Simulation summary

Ba2ScPbO6 in Fm-3m, neutral H interstitial, 40-atom cell, from the pure elements by HSE06 (remark: doubtful: it includes the strain energy of another functional's geometry) → formation energy E_f -2.84 eV
In3GaSe2S2 in P3m1, Al substituting for In (site 4 of 6), 1 in 18 by rVV10 → energy of substitution -0.84 eV
MnFeRh4Al2 in P4/mmm by r2SCAN → unit cell dimension a 4.235 Å, cell parameter along the c axis 5.991 Å
Cd2HgS3 in P1, Cu atom occupying a Cd lattice site (Cu_Cd) (site 2 of 3), 1 of 12 replaced by HSE06 (remark: doubtful) → calculated largest E_g near the Fermi energy 0.594 eV